DFT results

| Formula | Space group | Case | Method | Remark | Result |
|---|---|---|---|---|---|
| SnGeSeTe | R3m | (11-20) surface plane, film thickness 14.9 Å | HSE06 | doubtful: the k-points may have missed a band edge, or a crossing of bands | computed band gap E_g 0.9 eV |
| zincblende SnGe | - | (110) surface plane, slab thickness 4.3 Å, H-passivated | PBEsol | - | E_vac − E_CBM 3.4 eV |
| Cd3MgS4 | Amm2 | neutral S vacancy defect (next to 4 Cd), 32-site supercell, all Δμ = 0 relative to the elemental phases | PET-OMAD-S (machine-learned potential) | - | formation energy 2.6 eV |
| Al4AgNiPt2 | Amm2 | - | PBE | - | volume per atom 15 Å³ per atom |
| GaIn2AsSb2 | Imm2 | (010) surface plane, film thickness 20.2 Å | RPBE | - | E_vac − E_CBM 4.3 eV |
| MnRbSb | P4/nmm | (100) surface plane, film thickness 9.2 Å | PBEsol | not the ground state | computed band gap E_g 0.0 eV |
| PTeAsSe2 | Cm | - | PET-OMat-S+D3(BJ) (machine-learned potential) | without LO-TO splitting | highest-frequency Γ mode without LO–TO splitting 317 cm-1 |
| dicalcium cuprate (Ca2CuO3) | Immm | - | revPBE | doubtful: it includes the strain energy of another functional's geometry | formation energy per atom -2.1 eV atom⁻¹ |